DFT results

DFT-PBE run on Fe2CoPt3NiRh [Pmm2, orthorhombic], (1+1) SL finished: mean distance from Rh to its 12 nearest neighbours = 2.693 Å